Calculated properties

Ga2GeTe4 (space group I-4m2) / DFT-LDA (remark: doubtful: it includes the strain energy of another functional's geometry) / ΔHf -0.05 eV per atom
NiCu6Ge (space group P-6m2) / SCAN / D(E) averaged from about 0.2 eV below to about 0.2 eV above EF 0.348 states/eV per atom